First-principles data

The reaction N-H* + AlHMe2 → N-AlMe2* + H2 (first ligand exchange) on β-Si3N4(0001) slab with 6.0 NH2 and 6.0 NH surface sites per nm² (slab area 1.50 nm² per cell) was studied in HSE06-D3(BJ)//r²SCAN+rVV10 with a ωB97M-V cluster correction (remark: r2SCAN+rVV10 missed its lab check on barriers), where its activation energy E_a measured from the adsorbed state equals 1.36 eV, its ΔE_TS (vs. separated reactants) equals -0.27 eV and its transition-state energy relative to the adsorbed products equals 0.95 eV.